DFT results

According to RPBE, Fe2RuAl (space group F-43m) (compare: mixture) has a V_RPBE of 13.13 Å³/atom, a ΔE_f (RPBE) of -0.220 eV/atom and a maximum atomic moment m_max at the RPBE level of 2.69 Bohr magnetons.